When a surface Zn atom (bonded to 3 O, and to C of the adsorbate; 1.1 Å below the adsorbate-free surface's top heavy atom) beside intact adsorbed C2H4 on hydroxyl-covered wurtzite-type ZnO(0001) bearing 5.6 bridge-bonded OH groups per square nanometer (0.92 nm⁻² coverage) is calculated with r²SCAN ΔSCF on r²SCAN+rVV10 geometries (remark: the slab has an unscreened polarization field; the slab's own field lowers the top's lines by roughly 0.2 eV against the substrate's; a bond of the surface opens), the binding energy offset of the zinc 2p3/2 photoemission peak from the substrate's own peak is -0.37 eV and the initial-state Zn 2p3/2 chemical shift referenced to the substrate signal is -0.11 eV.